| Formula | Space group | Case | Method | Incompressibility [GPa] | lab value |
|---|---|---|---|---|---|
| GaSb | - | -1.2% biaxial strain in the (001) plane | PBEsol | 55 | unstrained GaSb (4-coordinated, F-43m): bulk modulus = 56.1 GPa |
| trigonal Cd2BaSb2 | P-3m1, No. 164 | - | PET-OMAD-S (machine-learned potential) | 40 | - |
| InTe | Fm-3m | at 6 GPa | PET-OMAD-S (machine-learned potential) | 78 | InTe (6-coordinate, Fm-3m) at ambient pressure: bulk modulus = 69.7 GPa |
| ZnSiN2 | R3m | -0.75% biaxial strain in the (0001) plane | PBE+D3(BJ) | 186 | - |
| pyrite-type OsSe2 | - | - | PET-OMAD-S (machine-learned potential) | 160 | - |
| tetragonal MgSrO2 | P4/mmm, No. 123 | - | PBEsol | 112 | - |
| α-LiAlO2 | R-3m | - | PBEsol | 148 | - |
| trigonal Al3CuNi | P3m1, No. 156 | - | r²SCAN | 132 | - |